Relaxed structures from a DFT study of the gas-phase protolysis Sc(MeCp)3 + N2H4 → Sc(NH2NH)(MeCp)2 + MeCpH; MeCpH: 1-methylcyclopentadiene

They can include metastable forms and fragments. Learned potentials proposed many of the starting structures.

A free molecule (12 C, 17 H, 2 N and 1 Sc atoms, singlet), relaxed in ωB97X-D3(BJ):
32
pbc="F F F"
Sc 0.123 -0.056 0.18
C -0.36 3.43 0.171
H -0.162 3.279 -0.903
H -1.448 3.492 0.333
H 0.067 4.405 0.459
C 0.244 2.316 0.977
C 1.569 1.833 0.862
H 2.307 2.187 0.141
C 1.754 0.791 1.809
H 2.672 0.224 1.968
C 0.54 0.63 2.52
H 0.35 -0.095 3.311
C -0.395 1.556 1.994
H -1.429 1.682 2.321
C -0.23 -2.324 -2.548
H -1.108 -1.769 -2.917
H -0.356 -3.372 -2.865
H 0.661 -1.928 -3.057
C -0.095 -2.228 -1.055
C -1.152 -2.168 -0.114
H -2.217 -2.137 -0.354
C -0.597 -2.183 1.194
H -1.156 -2.147 2.129
C 0.809 -2.254 1.064
H 1.529 -2.27 1.882
C 1.12 -2.261 -0.319
H 2.121 -2.302 -0.753
N -0.018 0.784 -1.708
H 0.005 0.368 -2.63
N -1.37 0.751 -1.206
H -1.979 0.094 -1.681
H -1.797 1.671 -1.206

The reactants' complex (18 C, 25 H, 2 N and 1 Sc atoms, singlet), relaxed in ωB97X-D3(BJ):
46
pbc="F F F"
Sc 0.326 -0.688 0.106
C 2.293 -1.386 -2.755
H 3.194 -1.068 -3.304
H 1.424 -0.947 -3.272
H 2.223 -2.48 -2.843
C 2.368 -0.958 -1.314
C 2.551 -1.793 -0.184
H 2.613 -2.88 -0.21
C 2.625 -0.982 0.972
H 2.76 -1.341 1.994
C 2.516 0.371 0.559
H 2.538 1.251 1.202
C 2.357 0.381 -0.845
H 2.245 1.262 -1.475
C -0.36 4.247 1.631
H -1.005 5.12 1.433
H -0.47 4.007 2.703
H 0.683 4.561 1.467
C -0.721 3.086 0.74
C 0.11 2.459 -0.184
H 1.135 2.763 -0.396
C -0.61 1.367 -0.803
H -0.368 0.972 -1.801
C -1.955 1.443 -0.285
H -2.8 0.838 -0.613
C -2.008 2.449 0.67
H -2.885 2.727 1.262
C -1.988 -1.465 -2.446
H -2.78 -2.146 -2.8
H -1.208 -1.439 -3.223
H -2.425 -0.46 -2.367
C -1.43 -1.944 -1.133
C -1.958 -1.7 0.163
H -2.836 -1.096 0.383
C -1.175 -2.403 1.111
H -1.321 -2.396 2.191
C -0.154 -3.081 0.411
H 0.613 -3.713 0.857
C -0.311 -2.797 -0.971
H 0.309 -3.18 -1.781
N -1.27 0.149 2.892
H -2.01 0.059 2.204
H -1.473 1.018 3.381
N -0.067 0.337 2.133
H -0.007 1.302 1.777
H 0.712 0.18 2.762
